Calculated properties

Formula, Case, Method, Remark, Energy change of the overall reaction per etched atom [eV]
(-111) surface of HfF4, "reaction Hf* + 4 F* + SiCl4(g) → Hf vacancy + HfF3Cl(g) + SiFCl3(g) at a top Hf atom (originally bonded to 6 F), cell area 1.78 nm²", HSE06-D3(BJ)//r²SCAN+rVV10, r2SCAN+rVV10 missed its lab check on which materials etch, 2.48